Within harmonic transition-state theory on optB88-vdW//rev-vdW-DF2, the reaction CH2OH* → HCHO* + H* on Al-terminated γ-TiAl(110) (remark: the same calculation in rev-vdW-DF2 missed its lab check on barriers) is found to have a log10(k1/s⁻¹), forward step, T = 200 °C of 8.9, a log10(k1/s⁻¹), forward step, T = 300 °C of 9.6, a log10(k1/s⁻¹), forward step, T = 400 °C of 10.0 and a log10 of the reverse reaction rate per site in s⁻¹ at unit coverages and 300 °C of -3.9.
adsorbed ZrCl4 on hydroxylated alpha-Al2O3(0001), 15.3 bridging OH/nm² (0.73 intact molecules per nm²) was studied in ωB97M-V//r2SCAN+rVV10 (remark: not checked against measurements), where its E_ads (negative for stable adsorption) equals -2.88 eV.
Within scalar-relativistic ωB97M-V, an isolated pair of neutral Cr and Re atoms (lowest electronic state found, classical scattering by the repulsive part of the potential, by centre-of-mass energy) (remark: not checked against measurements) is found to have a momentum transfer cross-section σmt at a collision energy of 100 eV of 3.83 Å², a momentum transfer cross-section σmt at a collision energy of 300 eV of 2.57 Å², a momentum transfer cross-section σmt at a collision energy of 1000 eV of 1.52 Å² and a momentum transfer cross-section σmt at a collision energy of 3000 eV of 0.835 Å².
The reaction O-AlMe2* + H2O → O-AlMe(OH)* + CH4 (co-reactant's ligand exchange; following O-H* + AlMe3 → O-AlMe2* + CH4; the grafted Al is bonded to one O and one OH of the surface) on alpha-cristobalite SiO2 (101) surface, single silanol coverage 4.9 /nm² (cell cross-section 1.63 nm² parallel to the surface) was studied in r2SCAN+rVV10, where its Bader charge on the reacting Al atom in the transition state equals 2.50 e and its Bader charge on the reacting C atom in the transition state equals -0.66 e.
Within r²SCAN, a Cu interstitial in HfSiO4 in #141 (in the most stable geometry along its diffusion pathway) (remark: not checked against measurements) is found to have an Ω_rel for q = +2 with EF at the valence-band maximum of 8.1 Å³ and a relaxation volume at charge +2, Fermi level at the bottom of the conduction band of 16.1 Å³.
Within RPBE, hydrogen at the coincidence-lattice interface between the (111) face of Ir and the (001) face of TiN (1 solute per 1.02 nm², 16:11 surface unit cell match, twist angle 4.3°, TiN strain 3.6% and 0.3%) (remark: not checked against measurements; an idealized interface, with no sites tried inside the TiN) is found to have a solute trapping energy at the most stable trap site relative to an interstitial site in bulk Ir, negative if trapped of -0.72 eV.
Within transition-state theory on optB88-vdW//r2SCAN+rVV10, (diisopropylamino)silane adsorbed on a full inhibitor layer of butanethiol (bound by BuSH → C4H9* + S* + ½ H2; 2.7 per nm²) on bare W(110) (1.48 nm² cell, gas at 10 Pa) (remark: not checked against measurements; the inhibitors move aside, over an unknown barrier; with estimated vibrations) is found to have a log10 θeq of the intact molecule at 250 °C, neglecting reactions of -0.6.
The initial uptake of bis(cyclopentadienyl)ruthenium after the inhibitor ethanol (100 Pa; a full layer wherever it stays) on bare TiN(100) versus amorphous SiO2 with 4.1 OH per nm² (precursor supplied at 10 Pa) was studied in transition-state theory on r2SCAN+rVV10 (no better than guessing on published processes) (remark: this method missed its lab check on sticking probabilities; first steps on ideal surfaces, not a film's selectivity; one patch of a glass that a learned potential made; the slab has a lower form; this approach missed its lab check on selectivity; uptake on TiN(100) may be too low), where its decimal log of the ratio of uptake rates on TiN(100) and on SiO2 at 150 °C equals -15.0, its decimal log of the ratio of uptake rates on TiN(100) and on SiO2 at 250 °C equals -12.9 and its decimal log of the ratio of uptake rates on TiN(100) and on SiO2 at 350 °C equals -11.5.